First-principles data

[r2SCAN] barium disilicide (P63/mmc): formation enthalpy = -0.4 eV/atom [measured: BaSi2 (Pnma): formation enthalpy -36.6 kcal/mol (298 K)]
[PBEsol] Zr3ZnAl2 (P4/mmm): formation enthalpy = -0.4 eV/atom
[PET-MAD-S 1.6 (machine-learned potential)] Pb2Cd2S3Te (Cm): formation enthalpy = -0.6 eV/atom
[PBEsol] Sn2Si7C (R3m): formation enthalpy = 0.2 eV/atom
[TM] VRh (Cmcm): formation enthalpy = -0.4 eV/atom
[PET-OMat-S (machine-learned potential)] CdHg3Te2Se2 (C2): formation enthalpy = -0.3 eV/atom
[LAK] Nb2Ag (I4/mmm): formation enthalpy = 0.2 eV/atom
[LDA] MgAg5 (P-62m): formation enthalpy = -0.1 eV/atom